First-principles data

SevenNet-l3i5 (machine-learned potential) gives Ba3SrZr4O12 (space group Pm) an aggregate shear-wave velocity VS of 3.663 km s⁻¹ and a Debye temperature derived from elastic moduli of 490.4 K.

r2SCAN+D3(BJ)-ATM gives In2SeS (space group #31) an aggregate shear-wave velocity VS of 1.890 km s⁻¹ and a Debye temperature derived from elastic moduli of 211.7 K.

MACE-MPA-0 (machine-learned potential) predicts that HfZrVTiO8 (space group #6) has an aggregate shear-wave velocity VS of 2.292 km s⁻¹ and a Debye temperature derived from elastic moduli of 288.4 K.

DFT (PBEsol) gives CsRbSn4Cl5Br5 (space group #1) an aggregate shear-wave velocity VS of 1.546 km s⁻¹ and a Debye temperature derived from elastic moduli of 164.5 K.

MACE-MPA-0 (machine-learned potential) predicts that SnGeSi2O8 (space group P-1) has an aggregate shear-wave velocity VS of 5.158 km s⁻¹ and a Debye temperature derived from elastic moduli of 804.3 K.

SevenNet-l3i5 (machine-learned potential) predicts that SiTeS (space group I212121) has an aggregate shear-wave velocity VS of 1.851 km s⁻¹ and a Debye temperature derived from elastic moduli of 197.4 K.

Stillinger-Weber (force field) predicts that Zn7CdS2Se2Te4 (space group Pm) has an aggregate shear-wave velocity VS of 2.458 km s⁻¹ and a Debye temperature derived from elastic moduli of 278.7 K.

PET-MAD-S 1.6 (machine-learned potential) predicts that Ir3TeSe5 (space group #8) has an aggregate shear-wave velocity VS of 2.190 km s⁻¹ and a Debye temperature derived from elastic moduli of 265.3 K.

MACE-MPA-0 (machine-learned potential) predicts that CdInGaSe4 (space group #16) has an aggregate shear-wave velocity VS of 1.751 km s⁻¹ and a Debye temperature derived from elastic moduli of 189.2 K.

PET-OMat-S (machine-learned potential) predicts that Rb4MoSe3S (space group #160) has an aggregate shear-wave velocity VS of 1.366 km s⁻¹ and a Debye temperature derived from elastic moduli of 135.2 K.

SevenNet-l3i5 (machine-learned potential) gives Sc2InGaO6 (space group #146) an aggregate shear-wave velocity VS of 3.638 km s⁻¹ and a Debye temperature derived from elastic moduli of 533.3 K.

MACE-MPA-0 (machine-learned potential) gives TaNb3Cr8 (space group #156) an aggregate shear-wave velocity VS of 2.792 km s⁻¹ and a Debye temperature derived from elastic moduli of 387.3 K.

MACE-MPA-0+D3(BJ) (machine-learned potential) predicts that Ti4Ni4SiGe3 (space group P-43m) has an aggregate shear-wave velocity VS of 3.350 km s⁻¹ and a Debye temperature derived from elastic moduli of 457.3 K.

SevenNet-0 (machine-learned potential) predicts that In2ScGaAl4O12 (space group #1) has an aggregate shear-wave velocity VS of 2.645 km s⁻¹ and a Debye temperature derived from elastic moduli of 394.4 K.

MACE-MPA-0 (machine-learned potential) predicts that MgCd2Se2S (space group #4) has an aggregate shear-wave velocity VS of 1.864 km s⁻¹ and a Debye temperature derived from elastic moduli of 205.8 K.

SevenNet-l3i5 (machine-learned potential) predicts that YCoNi3B (space group C222) has an aggregate shear-wave velocity VS of 2.858 km s⁻¹ and a Debye temperature derived from elastic moduli of 412.4 K.

MACE-MPA-0 (machine-learned potential) gives In4AsP3 (space group P-43m) an aggregate shear-wave velocity VS of 2.353 km s⁻¹ and a Debye temperature derived from elastic moduli of 260.3 K.

MACE-MPA-0 (machine-learned potential) predicts that VW2SiGe5 (space group Cm) has an aggregate shear-wave velocity VS of 3.574 km s⁻¹ and a Debye temperature derived from elastic moduli of 476.9 K.

DFT (PBEsol) predicts that K3NaTe2O6 (space group #147) has an aggregate shear-wave velocity VS of 2.117 km s⁻¹ and a Debye temperature derived from elastic moduli of 266.4 K.

PET-MAD-S 1.6+D3(BJ) (machine-learned potential) predicts that Rb8Se3S (space group #221) has an aggregate shear-wave velocity VS of 1.444 km s⁻¹ and a Debye temperature derived from elastic moduli of 139.6 K.

PET-MAD-S 1.6 (machine-learned potential) gives BaSrCd4P4 (space group #12) an aggregate shear-wave velocity VS of 2.489 km s⁻¹ and a Debye temperature derived from elastic moduli of 281.7 K.

DFT (PBEsol) gives MgZnIn4O8 (space group F-43m) an aggregate shear-wave velocity VS of 3.080 km s⁻¹ and a Debye temperature derived from elastic moduli of 439.3 K.

PET-OMAD-S (machine-learned potential) predicts that Sr4TeSe3 (space group Pm-3m) has an aggregate shear-wave velocity VS of 2.340 km s⁻¹ and a Debye temperature derived from elastic moduli of 245.4 K.

PET-OMat-S (machine-learned potential) gives Yb4Se3S (space group Pm-3m) an aggregate shear-wave velocity VS of 1.793 km s⁻¹ and a Debye temperature derived from elastic moduli of 214.7 K.

SevenNet-0 (machine-learned potential) predicts that Sr2PbBaHF7 (space group #6) has an aggregate shear-wave velocity VS of 2.168 km s⁻¹ and a Debye temperature derived from elastic moduli of 275.0 K.

SevenNet-0 (machine-learned potential) predicts that BaSrIn2O5 (space group Cm) has an aggregate shear-wave velocity VS of 2.621 km s⁻¹ and a Debye temperature derived from elastic moduli of 339.8 K.

SevenNet-0+D3(BJ) (machine-learned potential) predicts that Li8Ge2SO7 (space group #6) has an aggregate shear-wave velocity VS of 3.484 km s⁻¹ and a Debye temperature derived from elastic moduli of 528.0 K.

SevenNet-l3i5+D3(BJ) (machine-learned potential) gives Mg4Si3GeN8 (space group P1) an aggregate shear-wave velocity VS of 5.270 km s⁻¹ and a Debye temperature derived from elastic moduli of 787.0 K.

DFT (PBEsol) gives In4GaP5 (space group #160) an aggregate shear-wave velocity VS of 2.720 km s⁻¹ and a Debye temperature derived from elastic moduli of 311.6 K.

SevenNet-0+D3(BJ) (machine-learned potential) predicts that Li4Si3GeO10 (space group #1) has an aggregate shear-wave velocity VS of 3.896 km s⁻¹ and a Debye temperature derived from elastic moduli of 568.6 K.

PET-OMAD-S (machine-learned potential) predicts that YSc3Cu4 (space group #229) has an aggregate shear-wave velocity VS of 2.592 km s⁻¹ and a Debye temperature derived from elastic moduli of 332.7 K.

PET-OMAD-S+D3(BJ) (machine-learned potential) gives Cs4Pb4BrCl11 (space group #6) an aggregate shear-wave velocity VS of 1.377 km s⁻¹ and a Debye temperature derived from elastic moduli of 146.0 K.